Simulation summary

- monoclinic Ni<sub>3</sub>ZnPt<sub>2</sub> (C2/m, #12): DFT (PBE) mean distance from Zn to its 12 nearest neighbours 2.630 Å, mean distance from Pt to its 12 nearest neighbours 2.645 Å
- triclinic MgZn<sub>3</sub>Cd<sub>6</sub>In<sub>6</sub> (P1, #1): DFT (PBEsol) mean distance from Zn to its 12 nearest neighbours 3.141 Å